Computed values

[RPBE//rev-vdW-DF2] dissociation of adsorbed CF3CO into adsorbed CF2CO and F on Rh(211) (remark: not checked against measurements): reaction energy with each species adsorbed separately = -0.32 eV
[RPBE//rev-vdW-DF2] dissociation step cyclo[CH2CHCHCHCHCH]_ads → C6H6_ads + H_ads on the Ru(10-11) slab (remark: not checked against measurements): reaction energy with each species adsorbed separately = -0.60 eV
[r2SCAN+rVV10] clean Mo(110) surface, reaction [C2H5O]* + Mo(NtBu)2(NMe2)2 → NMe2* + [C2H5O]Mo(NtBu)2(NMe2) (Mo(NtBu)2(NMe2)2 = bis(tert-butylimido)bis(dimethylamido)molybdenum) at a full inhibitor layer of ethanol (bound by EtOH → C2H5O* + ½ H2; 5.9 per nm²), 1.54 nm² surface unit cell (remark: not checked against measurements): reaction energy to the adsorbed products, relative to the separated reactants = 0.31 eV
[ωB97M-V//r2SCAN+rVV10] α-cristobalite SiO2(101) surface with a single-silanol density of 4.9 nm⁻², reaction O-Hf(C5H5)(NMe2)2* + NH3 → O-Hf(C5H5)(NH2)(NMe2)* + HNMe2 (co-reactant's ligand exchange; following O-H* + HfCp(NMe2)3 → O-Hf(C5H5)(NMe2)2* + HNMe2; the grafted Hf is bonded to one O of the surface), surface cell area 1.63 nm² (remark: not checked against measurements; other bonds change too): reaction energy ΔE, separated reactants → separated products = 0.15 eV, E(adsorbed products) − E(separated reactants), before desorption = -0.48 eV, desorption energy E_des (gaseous product) = 0.62 eV
[RPBE//rev-vdW-DF2] decomposition of adsorbed SiHOC(CF3)(CHC(CF3)(O)) to adsorbed hfac and SiH on Ir(211), hfac: hexafluoroacetylacetonate (remark: not checked against measurements): reaction energy with each species adsorbed separately = -0.99 eV